Computed values

We ran r2SCAN on an unrelaxed geometry taken from a crystal on gaseous Cr(C14H24N)2 (C14H24N has SMILES Cc1c(C(C)(C)C)[n-]c(C(C)(C)C)c1C) (from the crystal with space group P21/c, 4 formula units per primitive cell) and found that its energy of the S = 2 state relative to the S = 1 state is 104 kJ/mol and its energy of the S = 0 state relative to the S = 1 state is 145 kJ/mol.